Simulation summary

Crystal	Case	Theory	Remark	Result
alpha-quartz silica	Au-on-Si substitution, charge -2, spin 1/2, about C1 symmetry, nucleus: O with 1 Si at 1.56 Å and 1 Au at 2.22 Å, 2.22 Å from the atom with the most spin	r2SCAN on HSE06 geometries	the sign means little, as η is near 1	nuclear quadrupole coupling constant of ¹⁷O -3.95 MHz
m-hafnium oxide	Au at an interstitial site, charge +2, spin 1/2, about Ci symmetry, nucleus: O with 1 Au at 2.10 Å and 3 Hf at 2.18 to 2.21 Å, 2.1 Å from the atom with the most spin, mean of 2 alike	r2SCAN on HSE06 geometries	this charge is never the stable one	nuclear quadrupole coupling constant of ¹⁷O -5.14 MHz; atomic spin population (Voronoi partitioning) 0.140 electrons